amorphous HfO$_{2}$ surface with F at an areal density of 6.7 atoms/nm², surface Hf atom (bonded to F and 5 O, and to O of the adsorbate; 3.3 Å below the adsorbate-free surface's top heavy atom) beside reacted acetic acid (split into C2H3O2 (on Hf) and H (on O)), coverage 0.84 per nm² by r2SCAN ΔSCF on r2SCAN+rVV10 geometries (remark: its lab check passed, but had no case like this; one small patch, and a learned potential made the glass; the surface is metastable, as it has a lower form; other products may be lower; less sure for a transition metal in a compound) → core-level Hf 4f7/2 binding-energy shift (relative to the substrate's own line) 0.29 eV, initial-state part of the Hf 4f7/2 shift (relative to the substrate's own line) 0.14 eV, final-state (screening) part of the Hf 4f7/2 shift (relative to the substrate's own line) 0.15 eV
(101)-oriented α-cristobalite SiO$_{2}$ with a single-silanol surface concentration of 4.9 × 10¹⁴ cm⁻², Hf atom (in C6H20HfN3O3Sn; bonded to 2 O and 3 N) of the adsorbed product of the step Sn-O-H* + Hf(NMe2)4 → Sn-O-Hf(NMe2)3* + HNMe2 (earlier: SnCl4 binds at O-H and loses Cl as HCl, then H2O replaces the grafted group's Cl with OH, releasing HCl (three times)), coverage 0.61 per nm² by HSE06 ΔSCF on r2SCAN+rVV10 geometries (remark: not checked against measurements; the product may have lower forms; less sure for a transition metal in a compound) → core-level Hf 4f7/2 binding-energy shift (relative to Hf bonded to 4 N in gaseous Hf(NMe2)4) 1.40 eV